Computed values

gaseous MgCp(OtBu), name: (tert-butoxo)(cyclopentadienyl)magnesium
functional: binary-encounter-Bethe (BEB) theory on Hartree-Fock orbitals with an ωB97M-V threshold
remark: not checked against measurements
peak position of the electron-impact ionization cross section: 74 eV

gaseous InMe(OH)2, name: dihydroxo(methyl)indium
functional: binary-encounter-Bethe (BEB) theory on G0W0 levels//ωB97X-D3(BJ)
remark: not checked against measurements
peak position of the electron-impact ionization cross section: 86 eV

gaseous GeCl(NH2)2, name: diamidochlorogermanium
functional: binary-encounter-Bethe (BEB) theory on G0W0 levels//ωB97X-D3(BJ)
remark: not checked against measurements
peak position of the electron-impact ionization cross section: 69 eV

gaseous As(NMe2)2, name: bis(dimethylamido)arsenic
functional: binary-encounter-Bethe (BEB) theory on G0W0 levels//ωB97X-D3(BJ)
remark: not checked against measurements
peak position of the electron-impact ionization cross section: 70 eV

gaseous AlEt3, name: triethylaluminium
functional: binary-encounter-Bethe (BEB) theory on G0W0 levels//ωB97X-D3(BJ)
remark: not checked against measurements
peak position of the electron-impact ionization cross section: 68 eV

gaseous (CH2SiH2)3, name: 1,3,5-trisilacyclohexane
functional: binary-encounter-Bethe (BEB) theory on G0W0 levels//ωB97X-D3(BJ)
remark: not checked against measurements
peak position of the electron-impact ionization cross section: 64 eV

gaseous Sn(NHMe)(NEtMe), name: (ethylmethylamido)(methylamido)tin
functional: binary-encounter-Bethe (BEB) theory on G0W0 levels//ωB97X-D3(BJ)
remark: not checked against measurements
peak position of the electron-impact ionization cross section: 68 eV

gaseous SiF3(OSiMe3), name: trifluoro(trimethylsiloxy)silane
functional: binary-encounter-Bethe (BEB) theory on G0W0 levels//ωB97X-D3(BJ)
remark: not checked against measurements
peak position of the electron-impact ionization cross section: 86 eV

gaseous PH(OH), name: hydrido(hydroxo)phosphorus
functional: binary-encounter-Bethe (BEB) theory on G0W0 levels//ωB97X-D3(BJ)
remark: not checked against measurements
peak position of the electron-impact ionization cross section: 72 eV

gaseous AlCl2(iPr-amd), name: dichloro(N,N'-diisopropylacetamidinato)aluminium
functional: binary-encounter-Bethe (BEB) theory on Hartree-Fock orbitals with an ωB97M-V threshold
remark: not checked against measurements
peak position of the electron-impact ionization cross section: 76 eV

gaseous SiF(OMe), name: fluoro(methoxo)silicon
functional: binary-encounter-Bethe (BEB) theory on G0W0 levels//ωB97X-D3(BJ)
remark: not checked against measurements
peak position of the electron-impact ionization cross section: 84 eV